First-principles data

SiBrCl3(a) → SiBrCl2(a) + Cl(a) step on the C49-TiSi2(021) slab terminated by Si (bulk cell with a < c < b) by rev-vdW-DF2 (remark: this method missed its lab check) -> reaction barrier measured from the adsorbed reactant 0.56 eV, ETS − E(gas-phase reactant) 0.18 eV
CH3NH2(a) → CH3(a) + NH2(a), TiN(100), N/Ti termination by r2SCAN+rVV10//rev-vdW-DF2 (remark: the same calculation in rev-vdW-DF2 missed its lab check) -> reaction barrier measured from the adsorbed reactant 1.99 eV, ETS − E(gas-phase reactant) 0.87 eV
the reaction SiHCl3* → SiCl3* + H* on Rh(211) by optB88-vdW//rev-vdW-DF2 (remark: the same calculation in rev-vdW-DF2 missed its lab check; it probably has a faster way to split; further bonds break past the saddle) -> reaction barrier measured from the adsorbed reactant 0.12 eV, ETS − E(gas-phase reactant) -0.85 eV
fragmentation of adsorbed Nb(CH3)2Cl2 into Nb(CH3)Cl2 and CH3 adspecies on Si-terminated NbSi2(10-12) by RPBE//rev-vdW-DF2 (remark: the surface itself rearranges; only an estimate, as no saddle converged) -> reaction barrier measured from the adsorbed reactant 0.01 eV